DD-PBE0 on HSE06 geometries gives a vacancy of Zn next to interstitial H in wurtzite ZnO (space group P63mc) (charge +1, spin 1, about Cs symmetry, nucleus: Zn with 4 O at 1.94 to 2.01 Å, 2.01 Å from the atom with the most spin, mean of 2 alike, the lower in isotropic coupling's size of 2 such) (remark: the isotropic part lacks core polarization) a ⁶⁷Zn Fermi contact parameter a of -9.54 MHz and a Zn-67 anisotropic HFCC A$_{dip}$ (A∥ = A$_{iso}$ + 2A_dip) of -0.96 MHz.
B3LYP-D4/C-PCM gives the second transition state in the aqueous oxidation of the Si-Si bond of SiH2(OH)-SiH2F (a cluster model of silicon) by H2O2 (3 further explicit waters, etchant at 1 mol/L, multistep oxidation; at this point: Si-O forms, Si-Si breaks, O-O breaks and 2 H transfers) a Si–Si distance to the leaving group of 2.448 Å, a magnitude of the imaginary vibrational frequency of 329 cm^-1, a Si···O distance for the bond being formed of 2.546 Å and an angle between the incoming and leaving groups at the reaction center of 40 deg.
LAK on r2SCAN geometries gives an O atom (bonded to 4 In; 3.38 Å from the defect) at interstitial H (charge +1; as a hydroxyl; nearest metals In at 2.5 Å, In at 2.6 Å, In at 2.7 Å, In at 2.8 Å and In at 3.0 Å) in amorphous In2O3 (remark: such values missed their lab check; a learned potential made the glass) a ¹⁷O C_Q of -3.16 MHz.
optB86b-vdW gives a parallel-stacked BN bilayer with the top-layer anions directly above the bottom-layer cations (under a vertical pressure of 4 GPa, sites lettered from the bottom, anions in capitals) (remark: not checked against measurements) a dipole potential step (upper vacuum relative to lower vacuum) of 249.8 mV, an ω$_{shear}$ (rigid layers) of 51.5 cm^-1, a rigid-layer breathing mode frequency of 134.5 cm^-1 and a difference in mean electrostatic potential at the atomic sites (upper layer minus lower) of 242.2 mV.
PBE0-D3(BJ) predicts that gaseous Mg(iBu)Cl has a Mg-C bond length (central atom to ligand) of 2.088 Å, a Mg-Cl bond length (central atom to ligand) of 2.197 Å, an intrinsic atomic orbital charge on the central Mg of 1.44 e and a Bader charge of the central Mg atom of 1.59 e.
r2SCAN+rVV10 gives rearranged OH-terminated amorphous InGaZnO$_4$ with 5.2 OH/nm² replaced by Br (1.16 nm² cell) (remark: a rebuilt layer, which a real surface needn't reach; one patch of a glass that a learned potential made) a Q$_{Bader}$ (mean, before modification) of surface In that ends up bonded to 2 added Br of 1.98 e, a post-modification mean Bader charge of surface In bound to 2 added Br of 1.79 e, a mean In–O back-bond length before modification, for back bonds that stay intact, surface In bonded to 2 of the added Br of 2.193 Å and a final mean length of surviving In–O back bonds at surface In coordinated by 2 added Br of 2.126 Å.
PBE0-D3(BJ)//ωB97X-D3(BJ) predicts that the gas-phase DI process e⁻ + W(CO)$_4$(PF$_3$) → 2e⁻ + W(CO)$_3$(PF$_3$)⁺ + CO (remark: not checked against measurements) has a thermodynamic threshold energy at 0 K of 10.29 eV.
ωB97M-V//ωB97X-D3(BJ) predicts that the gas-phase dissociation YCl2(NHMe)⁻ → YCl2⁻ + NHMe (remark: not checked against measurements) has a dissociation energy (T = 0 K) of 3.35 eV.
r2SCAN on r2SCAN+rVV10 geometries predicts that an isolated slab with 6 metal-atom layers built from bulk P42/nmc Hf$_{0.5}$Zr$_{0.5}$O$_2$ in the (110) orientation (indexed on a 3.6 × 3.6 × 5.2 Å cell, Hf and Zr in alternate planes, with 1 × (O replaced by 2 F) on each face per 26 Å² cell) (remark: not checked against measurements) has a total energy of the corresponding bulk phase relative to the bulk m-phase (P21/c) of 114.1 meV per cation.
scalar-relativistic Hartree-Fock predicts that a free pair of neutral vanadium and tantalum atoms (lowest electronic state found, head-on collision, by centre-of-mass energy) (remark: not checked against measurements) has a minimum internuclear distance at a collision energy of 300 eV of 0.838 Å, a minimum internuclear distance at a collision energy of 1000 eV of 0.623 Å and a minimum internuclear distance at a collision energy of 3000 eV of 0.4475 Å.
r2SCAN+rVV10 gives the reaction O-H* + Ru(EtCp)2 → O-Ru(EtCp)* + EtCpH (Ru(EtCp)2 = bis(ethylcyclopentadienyl)ruthenium) at a full inhibitor layer of bis(dimethylamino)dimethylsilane (bound by SiMe2(NMe2)2 + H* → SiC4H12N* + C2H7N; 0.7 per nm²) on methylated amorphous SiO2 (a model of SiOCH), with 2.8 Si-CH3 and 1.4 OH per nm² (1.45 nm² cell) (remark: not checked against measurements; one patch of a glass that a learned potential made; the slab may have a lower form) a ΔE, separated reactants → adsorbed products of 0.94 eV and a ΔE$_{rxn}$ (separated reactants → separated products) of 2.40 eV.
r2SCAN+rVV10//rev-vdW-DF2 predicts that the reaction Ru(Me-amd)2(CO)2* + O* → Ru(Me-amd)(CO)2* + CH3NC(CH3)(O)NCH3* on Ru(0001) (Me-amd: N,N'-dimethylacetamidinate) (remark: this method puts whole depositions too far uphill) has a reaction energy for separately adsorbed reactants and products of -0.52 eV.